Computed values

## Ti₅Sn₂ (#12)
r²SCAN results
shear modulus: 59 GPa
Young's modulus: 151 GPa

## SrTl7 (Fm-3m)
r²SCAN results
shear modulus: 10 GPa
Young's modulus: 28 GPa

## Cu₅GeP (#123)
r²SCAN results
shear modulus: 51 GPa
Young's modulus: 137 GPa

## Pd₈InTe₂ (#12)
r²SCAN results
shear modulus: 31 GPa
Young's modulus: 85 GPa

## Au₂InGaO₄ (#164)
r²SCAN results
shear modulus: 43 GPa
Young's modulus: 118 GPa

## Ti₅B₆ (#65)
r²SCAN results
shear modulus: 218 GPa
Young's modulus: 495 GPa

## Mg2TiO4 (P4122)
r2SCAN+U results
shear modulus: 79 GPa
Young's modulus: 204 GPa

## La4ZrN5 (I4)
GGA-PBEsol results
shear modulus: 69 GPa
Young's modulus: 177 GPa

## LaSnO (P4/nmm)
r²SCAN results
shear modulus: 29 GPa
Young's modulus: 75 GPa

## Cu₂TcBr₆ (#14)
r²SCAN results
shear modulus: 15 GPa
Young's modulus: 39 GPa

## bismuth titanate niobate (#4)
r2SCAN+rVV10 results
shear modulus: 58 GPa
Young's modulus: 142 GPa

## Ba₅W₂N₇ (#2)
r²SCAN results
shear modulus: 26 GPa
Young's modulus: 68 GPa

## Zr₂Cd₃ (#139)
r²SCAN results
shear modulus: 44 GPa
Young's modulus: 114 GPa

## MoIrSi (#62)
r²SCAN results
shear modulus: 136 GPa
Young's modulus: 350 GPa

## Tm₃AsS₂ (#71)
r²SCAN results
shear modulus: 61 GPa
Young's modulus: 152 GPa

## AuGaO2 (P63/mmc)
r²SCAN results
shear modulus: 60 GPa
Young's modulus: 162 GPa